{"formula": "Au1 O1 Se1 Y1", "sg": "P21, No. 4", "xc": "r2SCAN", "NN Y–O separation [Å]": 2.25, "NN Au–Se separation [Å]": 2.41}
{"formula": "C24H12Br2F8N6O2", "sg": "P-1, No. 2", "xc": "r2SCAN+rVV10", "NN H–O separation [Å]": 1.02, "NN C–H separation [Å]": 1.08, "dNN(N–N) [Å]": 1.26, "NN C–N separation [Å]": 1.28, "NN C–F separation [Å]": 1.33, "dNN(C–C) [Å]": 1.38}
{"formula": "La2GeSi3", "sg": "Imm2", "xc": "r2SCAN", "dNN(Si–Si) [Å]": 2.33, "NN Ge–Si separation [Å]": 2.40, "NN La–Si separation [Å]": 3.15}
{"formula": "CaY3Ag4", "sg": "P4/mmm", "xc": "r2SCAN", "NN Y–Ag separation [Å]": 3.09, "NN Ca–Ag separation [Å]": 3.25}
{"formula": "Nb1 O6 Ra2 Yb1", "sg": "Fm-3m, No. 225", "xc": "r2SCAN", "NN Nb–O separation [Å]": 2.01, "NN Yb–O separation [Å]": 2.23, "NN Ra–O separation [Å]": 3.00}
{"formula": "TaNb12Pt3", "sg": "Pmmm", "xc": "r2SCAN", "dNN(Nb–Nb) [Å]": 2.52, "NN Nb–Pt separation [Å]": 2.88, "NN Ta–Nb separation [Å]": 2.91}
{"formula": "Al2 Hf1 Ta1", "sg": "P4/mmm, No. 123", "xc": "r2SCAN", "dNN(Al–Al) [Å]": 2.91, "NN Hf–Ta separation [Å]": 2.91}
{"formula": "F8 Gd1 Li2 Sm1", "sg": "I-4, No. 82", "xc": "r2SCAN", "NN Li–F separation [Å]": 1.89, "NN Gd–F separation [Å]": 2.29, "NN Sm–F separation [Å]": 2.31}